Compound & Case & Theory & Remark & Energy per atom relative to the bulk metal [eV] \\
\hline
a 3-atom Pd cluster on α-cristobalite SiO2(101) with 2.4 OSiMe3 and 2.4 OH per nm² & lowest form found, unreacted with the surface & r²SCAN+rVV10 & this method missed its lab check; may include a change of the surface itself; an atom lies within the surface; rests on an intact structure that is metastable against reacting with the surface; this method wrongly makes the bulk metal magnetic; the flat form isn't level & 2.26 \\